BaSrY4O8 [Pmc21] by r2SCAN -> elastic constant (C44) 61.7 GPa, elastic constant (C55) 57.7 GPa, elastic constant (C66) 65.9 GPa